Simulation summary

DFT (r2SCAN) gives Hf4AlC2N (space group P63/mmc) a Hf 5d orbital occupancy per atom of 2.7, a centroid of the occupied Hf 5d PDOS (EF = 0) of -3.36 eV, an Al 3p orbital occupancy per atom of 2.2, a centroid of the occupied Al 3p PDOS (EF = 0) of -2.29 eV, a C 2p orbital occupancy per atom of 3.3 and a centroid of the occupied C 2p PDOS (EF = 0) of -3.54 eV.

DFT (r2SCAN) gives TaCoRuSn (space group F-43m, no. 216) a Ta 5d orbital occupancy per atom of 4.0, an occupied Ta 5d band centre relative to the VBM of -3.03 eV, a Co 3d orbital occupancy per atom of 7.8, an occupied Co 3d band centre relative to the VBM of -2.45 eV, a Ru 4d orbital occupancy per atom of 7.5 and an occupied Ru 4d band centre relative to the VBM of -2.83 eV.

DFT (r2SCAN) gives HfZr3Bi2As2 (space group P3m1, no. 156) a Bi 6p orbital occupancy per atom of 3.6, a centroid of the occupied Bi 6p PDOS (EF = 0) of -2.86 eV, an As 4s orbital occupancy per atom of 1.5, a centroid of the occupied As 4s PDOS (EF = 0) of -12.00 eV, an As 4p orbital occupancy per atom of 3.7 and a centroid of the occupied As 4p PDOS (EF = 0) of -4.14 eV.

DFT (r2SCAN) predicts that Pd3Pt4Ge (space group I4/mmm, no. 139) has a Ge 4p orbital occupancy per atom of 2.6 and a centroid of the occupied Ge 4p PDOS (EF = 0) of -5.24 eV.

r²SCAN+rVV10 gives Sb2O3 (space group C2/m) a Sb 5s orbital occupancy per atom of 1.5, an occupied Sb 5s band centre relative to the VBM of -6.04 eV, a Sb 5p orbital occupancy per atom of 1.6, an occupied Sb 5p band centre relative to the VBM of -3.38 eV, an O 2p orbital occupancy per atom of 5.0 and an occupied O 2p band centre relative to the VBM of -3.16 eV.

DFT (r2SCAN) predicts that Ce2CdN2Te2 (space group P42/nmc, no. 137) has a N 2p orbital occupancy per atom of 3.7, an occupied N 2p band centre relative to the VBM of -2.37 eV, a Te 5s orbital occupancy per atom of 1.8, an occupied Te 5s band centre relative to the VBM of -10.83 eV, a Te 5p orbital occupancy per atom of 4.8 and an occupied Te 5p band centre relative to the VBM of -2.13 eV.

DFT (r2SCAN) gives Sc6PdBi2 (space group P-62m, no. 189) a Bi 6p orbital occupancy per atom of 4.0 and a centroid of the occupied Bi 6p PDOS (EF = 0) of -3.36 eV.

DFT (r2SCAN) predicts that La2Pt4AlSn3 (space group P-4m2) has a La 5d orbital occupancy per atom of 2.1, a centroid of the occupied La 5d PDOS (EF = 0) of -2.42 eV, a La 4f orbital occupancy per atom of 0.2, a centroid of the occupied La 4f PDOS (EF = 0) of -1.93 eV, a Pt 5d orbital occupancy per atom of 9.1 and a centroid of the occupied Pt 5d PDOS (EF = 0) of -3.53 eV.

DFT (r2SCAN) gives Ag2Mo3Te3O16 (space group C2, no. 5) a Te 5p orbital occupancy per atom of 1.8, an occupied Te 5p band centre relative to the VBM of -4.99 eV, an O 2p orbital occupancy per atom of 4.8 and an occupied O 2p band centre relative to the VBM of -3.45 eV.

DFT (r2SCAN) predicts that Ti5Ir6Ga (space group Immm, no. 71) has a Ti 3d orbital occupancy per atom of 2.8, a centroid of the occupied Ti 3d PDOS (EF = 0) of -2.71 eV, an Ir 5d orbital occupancy per atom of 8.0, a centroid of the occupied Ir 5d PDOS (EF = 0) of -3.41 eV, a Ga 4s orbital occupancy per atom of 1.2 and a centroid of the occupied Ga 4s PDOS (EF = 0) of -7.90 eV.

r²SCAN+rVV10 gives Ag2AlSnSe4 (space group I-4, no. 82) an Ag 4d orbital occupancy per atom of 9.8, a centroid of the occupied Ag 4d PDOS (EF = 0) of -4.10 eV, an Al 3p orbital occupancy per atom of 1.7, a Sn 5s orbital occupancy per atom of 1.7, a centroid of the occupied Sn 5s PDOS (EF = 0) of -6.97 eV and a Sn 5p orbital occupancy per atom of 1.8.

DFT (r2SCAN) gives ZrTiPd2 (space group P21/m) a Zr 4d orbital occupancy per atom of 3.0, a centroid of the occupied Zr 4d PDOS (EF = 0) of -2.32 eV, a Ti 3d orbital occupancy per atom of 2.8, a centroid of the occupied Ti 3d PDOS (EF = 0) of -1.65 eV, a Pd 4d orbital occupancy per atom of 9.2 and a centroid of the occupied Pd 4d PDOS (EF = 0) of -3.82 eV.

DFT (r2SCAN) gives ZrSi2 (space group Pnma, no. 62) a Zr 4d orbital occupancy per atom of 3.3, a centroid of the occupied Zr 4d PDOS (EF = 0) of -2.72 eV, a Si 3p orbital occupancy per atom of 2.8 and a centroid of the occupied Si 3p PDOS (EF = 0) of -3.72 eV.

r²SCAN+rVV10 gives K2GeSe4 (space group P21/c, no. 14) a K 3p orbital occupancy per atom of 6.0, an occupied K 3p band centre relative to the VBM of -13.04 eV, a Ge 4s orbital occupancy per atom of 1.3, an occupied Ge 4s band centre relative to the VBM of -9.15 eV, a Ge 4p orbital occupancy per atom of 2.3 and a Se 4p orbital occupancy per atom of 4.6.

r²SCAN+U+rVV10 gives NaPbMnBr5 (space group C2/c, no. 15) a Pb 6s orbital occupancy per atom of 2.0, an occupied Pb 6s band centre relative to the VBM of -6.45 eV, a Pb 6p orbital occupancy per atom of 1.4, a Mn 3d orbital occupancy per atom of 5.2, an occupied Mn 3d band centre relative to the VBM of -3.28 eV and a Br 4p orbital occupancy per atom of 5.5.

DFT (r2SCAN) gives Ni2FeAl (space group I4/mmm, no. 139) a Ni 3d orbital occupancy per atom of 8.9, a centroid of the occupied Ni 3d PDOS (EF = 0) of -2.53 eV, a Fe 3d orbital occupancy per atom of 6.6, a centroid of the occupied Fe 3d PDOS (EF = 0) of -3.66 eV, an Al 3p orbital occupancy per atom of 2.8 and a centroid of the occupied Al 3p PDOS (EF = 0) of -4.16 eV.